First-principles data

crystal	system	functional	remark	RA_doped − RA_clean [fΩ m²]	specific resistance [fΩ m²]	R̄ [%]	Landauer conductance per unit area [×10¹⁵ S/m²]
fcc Cu Σ27 (1 -4 1)/(-11 -4 5) asymmetric grain boundary (θ = 35.4°) with interstitial O	MLIP stability rank 30/91 (rank 1 most stable), solute coverage 1.23 atoms/nm²	PBEsol + Landauer transport	the same calculation in r2SCAN missed its lab check on pure metals' clean boundaries	0.149	0.317	26.4	0.8338
Mg at the Σ3 (111)[1-10] symmetric tilt grain boundary in bcc Mo	substituting for Mo, 2.91 solute atoms per nm²	PBEsol + Landauer transport	the same calculation in r2SCAN missed its lab check on pure metals' clean boundaries; the functionals differ widely on the added resistance; may not be converged	0.097	0.869	52.1	0.5993
W at the Σ7 [0001] symmetric tilt grain boundary with (21-30) boundary plane in hcp Ru	substituted for Ru, areal solute concentration 3.28 atoms/nm²	LAK + Landauer transport	the same calculation in r2SCAN missed its lab check on pure metals' clean boundaries; may not be converged	0.132	0.711	51.0	0.7178